Simulation summary

Crystal; Symmetry; System; Theory; Remark; Result
Cu4 Sc1 Sr2 Y1 Zn4; C2/m, No. 12; using the Sr2YScAu4Zn4 cell parameters; HSE06; -; density of states within about 0.4 eV of the Fermi level 0.646 states/eV per atom
Pd4 Sc1 Sr2 Y1 Zn4; C2/m, No. 12; -; HSE06; -; density of states within about 0.4 eV of the Fermi level 0.506 states/eV per atom
Mo1 S8 Se2 Sn4; P3m1, No. 156; -; LDA; -; density of states within about 0.4 eV of the Fermi level 0.208 states/eV per atom
C1 W3; Pnma, No. 62; -; LDA; -; density of states within about 0.4 eV of the Fermi level 0.447 states/eV per atom
Al1 Ga1 La1 Sn1 Zn1; P4mm, No. 99; -; PBEsol; -; density of states within about 0.4 eV of the Fermi level 0.475 states/eV per atom
Nb1 O7 Sc1 Ti2; Cmcm, No. 63; using the Lu2ScNbO7 cell parameters; r2SCAN; -; "density of states within about 0.4 eV of the Fermi level 0.237 states/eV per atom; spin polarisation near the Fermi level 76.37 %; largest spin moment on one atom 0.824 μB"
La6 S2 Sn3; I4/mmm, No. 139; -; HSE06; -; density of states within about 0.4 eV of the Fermi level 0.472 states/eV per atom
Ta3W6Mo2; C2/m; -; r2SCAN+rVV10; -; density of states within about 0.4 eV of the Fermi level 0.417 states/eV per atom
simple cubic As; -; -; MS2; -; density of states within about 0.4 eV of the Fermi level 0.304 states/eV per atom
Ca1 Fe1 Ra1 S6 Sr1; F-43m, No. 216; without spin polarization; PBEsol; -; "density of states within about 0.4 eV of the Fermi level 1.159 states/eV per atom; energy relative to the ferromagnetic start 551.9 meV per Fe atom"
Cu6 Mo1 O8; Pm-3, No. 200; -2.4% strain applied along the [110] axis; optB88-vdW; -; density of states within about 0.4 eV of the Fermi level 0.726 states/eV per atom
ScTiCu4In2; I4mm; -; r2SCAN; -; "density of states within about 0.4 eV of the Fermi level 0.604 states/eV per atom; energy relative to the P4/mmm order with 100% unlike pairs 142.6 meV/atom"
C4 N5 S3; P-1, No. 2; pressurized to 2 GPa; rVV10; -; density of states within about 0.4 eV of the Fermi level 0.166 states/eV per atom
Hf4GaSe8; F-43m; -; LDA; -; density of states within about 0.4 eV of the Fermi level 0.451 states/eV per atom
Ni1 Pt6 Rh4 Ru1; P-1, No. 2; -; r2SCAN; -; "density of states within about 0.4 eV of the Fermi level 1.245 states/eV per atom; spin polarisation near the Fermi level -1.88 %; largest spin moment on one atom 1.059 μB"
Ta2Sn3S2Se8; P3m1; -; rev-vdW-DF2; -; density of states within about 0.4 eV of the Fermi level 0.308 states/eV per atom
S1 Se9 Sn3 W2; P3m1, No. 156; -; LDA; -; density of states within about 0.4 eV of the Fermi level 0.299 states/eV per atom
C3 Ga1 Nb4; P63/mmc, No. 194; (0001)-plane biaxial strain: +1.6%, cell clamped out of plane; r2SCAN; -; "density of states within about 0.4 eV of the Fermi level 0.314 states/eV per atom; energy relative to the unstrained cell 11.18 meV/atom; mean in-plane stress, positive in tension 8.554 GPa"
Si8Ge3C3Sn2; Pm; at 4.5 GPa; LDA; -; density of states within about 0.4 eV of the Fermi level 0.122 states/eV per atom
Pt4 S3 Se7 V1; P3m1, No. 156; -; r2SCAN; -; "density of states within about 0.4 eV of the Fermi level 0.239 states/eV per atom; spin polarisation near the Fermi level 58.52 %; largest spin moment on one atom 1.590 μB"
Ag8In2SnPbSb4; Cmmm; -; r2SCAN; doubtful; density of states within about 0.4 eV of the Fermi level 0.338 states/eV per atom
Ta2NbSe4; Pm; -; PBEsol; -; density of states within about 0.4 eV of the Fermi level 0.390 states/eV per atom
Ru4O5; Cmcm; -; HSE12s; -; density of states within about 0.4 eV of the Fermi level 0.255 states/eV per atom
Sc3As2Se; P63/mmc; -1.5% uniaxial strain along [0001]; vdW-DF-cx; -; density of states within about 0.4 eV of the Fermi level 0.315 states/eV per atom